DFT results

HSE06-D3(BJ)//r²SCAN+rVV10 run on amorphous SiO2 surface bearing 4.1 OH groups per nm², reaction [C2H3O2]* + MoF6 → F* + [C2H3O2]MoF5 at a full inhibitor layer of acetic acid (bound by AcOH + OH* → C2H3O2* + H2O; 3.4 per nm²), less one molecule per cell,, 1.45 nm² periodic slab model (remark: not checked against measurements; from a constrained structure, not a true saddle; one patch of a glass that a learned potential made; the slab has a lower form) finished: transition-state energy (relative to the separated reactants) = 0.69 eV, activation barrier (from the adsorbed state) = 0.94 eV
detailed balance with unit sticking on optB88-vdW//rev-vdW-DF2 run on CH3NHCH2CH2N(CH3)CH3 on the Ni/Si-terminated (111) surface of NiSi (remark: the same calculation in rev-vdW-DF2 missed its lab check on binding energies) finished: log10 of the desorption rate constant in s⁻¹ (200 °C) = 1.0, log10 of the desorption rate constant in s⁻¹ (300 °C) = 4.3, log10 of the desorption rate constant in s⁻¹ (400 °C) = 6.6
HSE06 (partly with r²SCAN force constants) + T-matrix and Boltzmann transport run on cubic boron monoarsenide, In-on-B substitution, N_defect = 1E+20 cm-3, zero defect charge (remark: the same calculation in r2SCAN missed its lab check; from a small supercell, whose images affect the defect strongly) finished: mean phonon-defect scattering rate from the mass change alone (1.5 THz) = 0.52 ns⁻¹, mean phonon-defect scattering rate from the mass change alone (2 THz) = 2.1 ns⁻¹, mean phonon-defect scattering rate from the mass change alone (3 THz) = 28 ns⁻¹, mean phonon-defect scattering rate from the mass change alone (4 THz) = 130 ns⁻¹, mean phonon-defect scattering rate from the mass change alone (6 THz) = 36 ns⁻¹, mean phonon-defect scattering rate from the mass change alone (8 THz) = 43 ns⁻¹
rev-vdW-DF2 run on the reaction CN* → C* + N* on Si-terminated tetragonal WSi2(112) (remark: not checked against measurements; the surface itself rearranges) finished: reaction energy (each species adsorbed separately) = -0.27 eV
scalar-relativistic r²SCAN run on fluorine–manganese neutral-atom pair in isolation, lowest state found, φ defined by V(r) = (Z_1Z_2e²/4πε_0r)φ(r) (remark: not checked against measurements) finished: screening function (0.4 Å apart) = 0.115, screening function (0.45 Å apart) = 0.0907, screening function (0.5 Å apart) = 0.0711, screening function (0.6 Å apart) = 0.0444, screening function (0.7 Å apart) = 0.0289, screening function (0.8 Å apart) = 0.0196
r²SCAN+rVV10 run on clean Si0.25Ge0.75(001)-2×1, strained to the lattice of Si (−3.0%), reaction AsH3(g) → AsH2* + H* (dissociative adsorption) at the two atoms of one dimer (bare Si and bare Si), 2.36 nm² cell (remark: this method missed its lab check on barriers; one random arrangement of the alloy) finished: activation barrier (from the adsorbed state) = 0.58 eV, transition-state energy (relative to the separated reactants) = -0.35 eV, reverse barrier = 2.09 eV
CCSD(T)//ωB97X-D3(BJ) run on gaseous C2H3, name: vinyl radical finished: adiabatic ionization energy = 8.62 eV, adiabatic electron affinity = 0.67 eV
LAK on r²SCAN geometries run on underdense amorphous InGaZnO4 of density 5.24 g/cm³, O atom (bonded to 2 Ga and 1 Zn; 3.61 Å from the defect) at an O vacancy (charge 0; the missing O was bonded to 1 In and 2 Zn; nearest metals In at 1.7 Å, Zn at 1.7 Å, Zn at 2.9 Å, Ga at 3.1 Å and Ga at 3.3 Å) (remark: such values missed their lab check; a learned potential made the glass) finished: quadrupole coupling C_Q of ¹⁷O = 4.99 MHz
TASK run on CsCl-type PdBe (remark: not checked against measurements; the lattice has imaginary phonons at 295 K in one or more functionals) finished: ballistic conductance per area (across the (001) plane) = 0.955 ×10¹⁵ S/m², ballistic conductance per area (across the (110) plane) = 0.966 ×10¹⁵ S/m², ballistic conductance per area (across the (111) plane) = 1.01 ×10¹⁵ S/m², ballistic conductance per area (mean over all planes) = 0.981 ×10¹⁵ S/m²
r2SCAN meta-GGA run on w-AlN:B with B at 4.17% of cation sites, (0001) film, equibiaxial strain -3%, one SQS realization, cell contents Al46B2N48 (remark: the same calculation in r2SCAN+rVV10 missed its lab check) finished: electromechanical coupling kt² = 2.0 %
scalar-relativistic r²SCAN run on magnesium–arsenic neutral-atom pair in isolation, lowest-lying state found, taken as positive with the positive pole at As finished: dipole moment (0.5 Å apart) = 0.51 D, dipole moment (0.6 Å apart) = -1.09 D, dipole moment (0.7 Å apart) = -0.68 D, dipole moment (0.8 Å apart) = -0.94 D, dipole moment (0.9 Å apart) = -1.27 D, dipole moment (1 Å apart) = -1.55 D
r²SCAN+rVV10 run on freestanding HfO2 membrane with (001) faces and 6 cation layers, derived from the monoclinic P21/c polymorph, 1 O adsorbed as peroxide per 26 Å² cell on each surface (remark: not checked against measurements) finished: spacing between cation layers 1 and 2 (counted from the surface, mean of both faces) = 2.611 Å, spacing between cation layers 2 and 3 (counted from the surface, mean of both faces) = 2.610 Å, spacing between cation layers 3 and 4 (counted from the surface, mean of both faces) = 2.609 Å